* amorphous SiO₂ surface bearing 4.1 OH groups per nm², reaction Mo(CO)6 → Mo(CO)5* + CO at a full inhibitor layer of (dimethylamino)trimethylsilane (bound by SiMe3(NMe2) + H* → SiC3H9* + C2H7N; 2.8 per nm²), 1.45 nm² cell: r2SCAN+rVV10 (remark: one patch of a glass that a learned potential made; the slab has a lower form) Mo–O distance between the reacting atoms in the transition state 3.71 Å, Mo–C distance between the reacting atoms in the transition state 3.36 Å
* bare Cu(111) substrate, ordered monolayer of the amine C18H39N (R-NH2 → RNH2*, R = octadecyl): rev-vdW-DF2 (remark: this kind of calculation missed its lab check) most favourable monolayer density in terms of energy per molecule (of 3.64, 4.55 and 5.21) 3.64 molecules/nm²
* the gas-phase dissociative ionization e⁻ + Si(OMe)3(OPh) → Si(OMe)2(OPh)⁺ + OCH3 + 2 e⁻: ωB97M-V//ωB97X-D3(BJ) (remark: not checked against measurements) thermochemical threshold E_th(0 K) 11.40 eV
* Cu on Pt's site in free-standing monolayer 1T-PtSe2: rev-vdW-DF2 (remark: such values missed their lab check) (-/2-) double acceptor level above the valence band 2.01 eV, (-/2-) double acceptor level below the conduction band -0.70 eV, position of the -1/-2 defect transition level relative to E_vac -3.85 eV
* formation of 2 O* from O₂* on Ir(111) carrying 1.2 EtCp groups/nm², 1.61 nm² cell: optB88-vdW//rev-vdW-DF2 (remark: the same calculation in rev-vdW-DF2 missed its lab check on clean surfaces' barriers) forward activation barrier from the adsorbed reactant 0.25 eV, reverse E_a relative to isolated adsorbed products 2.42 eV
* M-phase (P21/c) Hf₀.₅Zr₀.₅O₂ (1̄01) film with 8 layers of metal ions and vacuum on both sides, Hf and Zr in alternate planes, with 3 × (O added as a peroxide) on each face per 35 Å² cell: r2SCAN+rVV10 (remark: not checked against measurements) mean effective coordination number CN_eff for cation plane 1 from the top surface and its counterpart from the bottom surface 7.2, mean effective coordination number CN_eff for cation plane 2 from the top surface and its counterpart from the bottom surface 7.2, mean effective coordination number CN_eff for cation plane 3 from the top surface and its counterpart from the bottom surface 6.7, mean effective coordination number CN_eff for cation plane 4 from the top surface and its counterpart from the bottom surface 6.7
* β-phase Si₃N₄(0001) (areal densities: OH 6.0 nm⁻², NH 6.0 nm⁻²), ordered monolayer of the silanetriol C12H28O3Si (O-H* + R-Si(OH)3 → O-Si(OH)2R* + H2O, R = dodecyl), 4 molecules per nm², 2 per cell: optB88-vdW on rev-vdW-DF2 geometries (remark: not checked against measurements; the silanes aren't cross-linked) energy change per molecule on reaction of the gas with the uncoated surface (negative if energy is released) -1.57 eV
* clean tantalum (110) surface, butanethiol adsorbed, 1.23 nm² cell: optB88-vdW//r2SCAN+rVV10 (remark: not checked against measurements) adsorption energy for molecular (undissociated) adsorption, negative if favourable -1.77 eV
* adsorbate-free Si(001)-(2×1), reaction GeH3Cl(g) → GeH3* + Cl* (dissociative adsorption; the two halves go to facing atoms of two dimer rows) at whichever two nearby dimer atoms give the lowest path (bare Si and bare Si), 2.36 nm² cell: r2SCAN+rVV10 (remark: a state with two lone dangling bonds may have a lower, spin-polarized form) d(Ge-Si) of the new bond, product 2.39 Å, d(Cl-Si) of the new bond, product 2.08 Å
* GaN(10-10), with one NH2 on each top Ga and one H on each top N, reaction N-H* + MoO2Cl2 → N-MoO2Cl* + HCl (first ligand exchange), 0.99 nm² cell: ωB97M-V//r2SCAN+rVV10 (remark: r2SCAN+rVV10 missed its lab check on barriers; a higher saddle may lie on the way) ΔE‡ (from the adsorbed state) 0.91 eV, transition state energy with respect to the isolated reactants -0.87 eV, reverse barrier from the adsorbed products 0.71 eV, overall reaction barrier, maximum energy rise from any state to a subsequent state, including product desorption 1.53 eV
* bare Co(0001), reaction MoO2Cl2 → MoO2Cl* + Cl* at a full inhibitor layer of acetic acid (bound by AcOH → C2H3O2* + ½ H2; 6.8 per nm²), less one molecule per cell,, 1.47 nm² cell, gas at 10 Pa: transition-state theory on optB88-vdW//r2SCAN+rVV10 (remark: not checked against measurements; the inhibitors move aside, over an unknown barrier; with estimated vibrations) Arrhenius activation energy of the reaction from the adsorbed state at 400 °C 0.27 eV, log k (base 10, k in s⁻¹) for the surface reaction from the adsorbed state at 400 °C 11.2, base-10 logarithm of the reverse rate coefficient in s⁻¹ at 400 °C 10.9, log10 of the one-way (forward) rate per site in s⁻¹ at 400 °C, with no reverse reaction 4.2
* a-InGaZnO₄ at a low density of 5.53 g/cm³, O atom (bonded to 3 In and 1 Zn; 2.56 Å from the defect) at an O vacancy holding one H (charge +1; as H on metal; the missing O was bonded to 1 In and 2 Zn; nearest metals Zn at 1.5 Å, Zn at 1.6 Å, In at 2.5 Å, Ga at 2.9 Å and Zn at 3.4 Å): DFT (r2SCAN) (remark: such values missed their lab check; a learned potential made the glass; the sign means little, as η is near 1) oxygen-17 quadrupolar coupling C_Q -2.24 MHz, quadrupolar asymmetry parameter η_Q 0.93
* Cu3Au-type Ir₃Ta, averaged over orientations, single crystal with fully diffuse surfaces: RPBE + a Boltzmann size-effect model (remark: not checked against measurements; its bulk resistivity comes from a calculation that missed its lab check) ρ(295 K) of a square wire, w = h = 5 nm 35.7 μΩ cm, ρ(295 K) of a square wire, w = h = 10 nm 22.5 μΩ cm, ρ(295 K) of a square wire, w = h = 20 nm 15.7 μΩ cm, ρ(295 K) of a square wire, w = h = 50 nm 11.5 μΩ cm
* near-interface Si DB (three O back bonds) in nitrided SiO₂ on Si(001), 5.8 Å into the amorphous SiO2 from interface 1, total charge 0, reaction: Si• + H2 → Si-H + H: r2SCAN + harmonic transition-state theory (remark: one path at one site in one model; only H's modes are counted; no tunnelling; the same calculation in HSE06 missed its lab check) H/D KIE for the forward step at 125 °C 5.4, H/D KIE for the forward step at 400 °C 3.1, kinetic isotope effect on the reverse rate constant, k_H/k_D, at 125 °C 2.0, kinetic isotope effect on the reverse rate constant, k_H/k_D, at 400 °C 1.7
* gaseous CHF2CF2, name: 1,1,2,2-tetrafluoroethyl radical: B2GP-PLYP-D3(BJ)//ωB97X-D3(BJ) (remark: not checked against measurements) vertical IE 10.31 eV, vertical electron affinity (VEA) 0.42 eV, anion vertical detachment energy 2.54 eV
* CoBr₂ + O⁺ dissociation channel of the isolated, rearranged CoOBr₂⁺ ion: ωB97M-V//ωB97X-D3(BJ) (remark: not checked against measurements; unsure, as CCSD(T) disagrees) D(0 K) 6.11 eV
* Al–Me-amd bond scission in Al(Me-amd)I2* to AlI₂* + Me-amd* on the Al/Sc-terminated Al₃Sc(111) slab, Me-amd: N,N'-dimethylacetamidinate: harmonic transition-state theory on optB88-vdW//rev-vdW-DF2 (remark: the same calculation in rev-vdW-DF2 missed its lab check on barriers; DFT didn't follow the whole path) log10 of the reverse rate coefficient in s⁻¹ per surface site at 300 °C, for unit coverages of the reacting species 6.0, log10 of the reactive sticking probability at 300 °C 0.0
* Ru(0001)-(2×2) with 0.25 ML of O in hcp sites, surface Ru atom (bonded to 9 Ru, and to Cl of the adsorbate; 1.2 Å below the adsorbate-free surface's top heavy atom; one of 2 alike) beside intact adsorbed MoO2Cl2, coverage 0.99 per nm²: PBEsol ΔSCF on r2SCAN+rVV10 geometries (remark: its lab check passed, but had no case like this; at best metastable, as a reacted form is lower) Ru 3d5/2 core-level binding energy (CLBE, Fermi-level reference, aligned to one measured peak) 279.76 eV, Ru 3d5/2 binding energy shift relative to the substrate peak -0.23 eV
* Si₀.₅Ge₀.₅(100)-(2×1):H (one H per dimer atom), etch step (*Ge)(*GeH)(*Si)Si(OH) + H2O(g) + H2O(g) → (*GeH)(*Si)Si(OH)2 + *GeH + H2O(g) (H2O breaking the Si-Ge back bond, with a second H2O as the proton's relay), at the Si that starts bonded to O at 1.66, Si at 2.36, Ge at 2.40 and Ge at 2.47 Å, whose 2.40 Å bond breaks, 1.22 nm² cell: transition-state theory on HSE06-D3(BJ)//r2SCAN+rVV10 with a ωB97M-V cluster correction (remark: r2SCAN+rVV10 missed its lab check on barriers; one random arrangement of the alloy) log10 of the forward rate constant (s⁻¹) at 25 °C, starting from the adsorbed reactant -15.5, log10 of the forward rate constant (s⁻¹) at 250 °C, starting from the adsorbed reactant -4.3, log10 of the forward rate constant (s⁻¹) at 600 °C, starting from the adsorbed reactant 1.7
* 5-coordinate surface site on α-AlF₃(011̄2), reaction Al* + CO(g) → Al(CO)* at a top Al atom (originally bonded to 5 F), 1.92 nm² cell: rev-vdW-DF2//r2SCAN+rVV10 (remark: not checked against measurements) ΔE of ligand uptake -0.87 eV
* gas-phase ligand exchange Al(CH3CH(CH3)O)(CH3)2 + AlH3 → AlH(CH3CH(CH3)O)(CH3) + AlH2(CH3): CCSD(T)//ωB97X-D3(BJ) (remark: not checked against measurements) 298 K reaction enthalpy 0.8 kJ/mol
* the reaction Mo(N(CH3)2)3(NH)* → Mo(HN(CH3)2)(N(CH3)2)2N* on Mo/N-terminated β-Mo2N(001): rev-vdW-DF2 stretched N-H bond length in the TS geometry (bond breaking) 1.20 Å, TS N···H distance (bond formation) 1.43 Å, magnitude of the TS imaginary frequency with the slab atoms held fixed 1157 1/cm, net Bader charge of the adsorbate at the transition state -0.97 e, ΔE_ZPE‡ for the forward reaction -0.10 eV
* gaseous TiF(OH), name: fluoro(hydroxo)titanium: PBE0-D3(BJ)//ωB97X-D3(BJ) (remark: not checked against measurements) vertical IE 7.51 eV, IP_ad 7.30 eV, vertical electron affinity (VEA) 0.54 eV, adiabatic electron affinity 0.56 eV, anion vertical detachment energy 0.59 eV
* gaseous GeMe3(SiMe3), name: trimethyl(trimethylsilyl)germane: ωB97M-V without VV10//ωB97X-D3(BJ) μ_tot 0.45 D
* tetragonal (P42/nmc) HfO2 with Y on 3.12% of the cation sites, Gd on 3.12% of the cation sites and compensating vacancies on 1.56% of the O sites, stress-free, one quasi-random Hf30YGdO63 cell: hybrid DFT (HSE06) (remark: not checked against measurements; the tetragonal cell is distorted, and is tetragonal only on average) shortest lattice parameter of the pseudocubic cell 5.083 Å, middle pseudocubic lattice parameter 5.104 Å, longest pseudocubic lattice parameter 5.183 Å
* In-Zn-O in the amorphous phase (In:Zn at. ratio 2:1), H atom (neighbours In at 1.81 Å (which has 4 O), In at 2.02 Å (3 O); nearest O at 2.45 and 2.69 Å) at an O vacancy holding one H (charge 0; as H on metal; the missing O was bonded to 3 In; nearest metals In at 1.7 Å, Zn at 2.4 Å, In at 2.5 Å, Zn at 2.5 Å and Zn at 3.2 Å): DFT (r2SCAN) (remark: not checked against measurements; a learned potential made the glass; the structure isn't a minimum in HSE06; it may ionize in a larger cell; this form is never the stable one in HSE06) ¹H Fermi contact hyperfine coupling 190 MHz, ¹H HFCC (smallest-magnitude principal component) 188 MHz, ¹H A-tensor principal value (middle by absolute value) 189 MHz, largest-magnitude principal value of the ¹H hyperfine tensor 192 MHz
* an isolated pair of neutral Al and In atoms, lowest electronic state found: scalar-relativistic r2SCAN splitting between the two lowest-energy electron configurations found (R = 0.3 Å) 0.42 eV, splitting between the two lowest-energy electron configurations found (R = 0.8 Å) 0.53 eV, splitting between the two lowest-energy electron configurations found (R = 0.9 Å) 0.52 eV, splitting between the two lowest-energy electron configurations found (R = 1.1 Å) 0.33 eV, splitting between the two lowest-energy electron configurations found (R = 1.2 Å) 0.57 eV, splitting between the two lowest-energy electron configurations found (R = 1.3 Å) 0.76 eV
* surface-bound SiBr₃I on silicon-terminated C54-TiSi₂(111): rev-vdW-DF2 nearest-neighbour I_ads–Ti_surf distance 3.15 Å, length of the longest Br-Si bond within the adsorbed species 2.23 Å, internal Si-I bond length of the adsorbate 2.54 Å
* monoclinic HfO₂ in P2₁/c, O vacancy, fourfold O site, neutral, 1e20 defects/cm³, averaged over directions: r2SCAN + T-matrix and Boltzmann transport (remark: this method missed its lab check; the host's anharmonic force constants fit less well than usual; a lower structure may have been missed; this charge state may not be the stable one) phonon thermal conductivity at 200 K 19.5 W m-1 K-1, phonon thermal conductivity at 400 K 9.11 W m-1 K-1, phonon thermal conductivity at 600 K 6.15 W m-1 K-1
* SiGe (F-43m) with 6.25% of the Ge atoms replaced by In (1.5×10²¹ cm⁻³), ordered alloy, periodic array of neutral dopants, at the undoped r2SCAN lattice, no spin-orbit coupling: TASK on r2SCAN geometries (remark: not checked against measurements) hole–dopant scattering potential (rms matrix element × cell volume) for states 0.80 Å⁻¹ apart and 0.36 eV from the band edge 150 eV Å³
* Cr3Si-type Nb₃Si, r2SCAN structure: PBEsol + Boltzmann transport with a constant mean free path (remark: not checked against measurements; the lattice has imaginary phonons at 295 K in one or more functionals) three-axis average of the transverse orbital MR at a field-mean free path product of 100 T nm 2.4 %, three-axis average of the transverse orbital MR at a field-mean free path product of 1000 T nm 50 %, longitudinal orbital magnetoresistance Δρ/ρ at Bℓ = 100 T nm, averaged over three axes 1.1 %, longitudinal orbital magnetoresistance Δρ/ρ at Bℓ = 1000 T nm, averaged over three axes 16 %
* gaseous BrCN, name: cyanogen bromide: ωB97M-V//ωB97X-D3(BJ) Br 4p weight in the hole orbital created by vertical ionization 57 %, N 2p weight in the hole orbital created by vertical ionization 32 %, C 2p weight in the hole orbital created by vertical ionization 10 %, r_rms of the orbital vacated on vertical ionisation 1.7 Å